non-crystalline In-Zn oxide of metal composition In:Zn = 1:1, Zn atom (bonded to 3 O and 1 H; to 4 O without the defect; 1.77 Å from the defect) at an O vacancy holding one H (charge -1; as H on metal; the missing O was bonded to 1 In and 2 Zn; nearest metals Zn at 1.7 Å, In at 1.9 Å, Zn at 2.0 Å, Zn at 3.1 Å and Zn at 3.4 Å) / r²SCAN (remark: such values missed their lab check; a learned potential made the glass; it may ionize in a larger cell; metals trap two of the electrons, and in HSE06 such forms are almost never as stable as charge +1) / zinc-67 quadrupolar coupling C_Q: -20.2 MHz / quadrupolar asymmetry parameter η_Q: 0.65
a-InGaZnO (In:Ga:Zn = 2:1:3), Zn atom (bonded to 4 O and 1 H; to 4 O without the defect; 2.18 Å from the defect) at an O vacancy with one H 2.6 Å away (charge -1; as H on metal; the missing O was bonded to 3 In and 1 Zn; the metals nearest to the vacant site are In at 1.8 Å, Zn at 2.3 Å, In at 2.3 Å, In at 2.6 Å and Zn at 2.8 Å) / LAK on r2SCAN geometries (remark: such values missed their lab check; a learned potential made the glass; it may ionize in a larger cell; metals trap two of the electrons, and in HSE06 such forms are almost never as stable as charge +1) / zinc-67 quadrupolar coupling C_Q: -14.7 MHz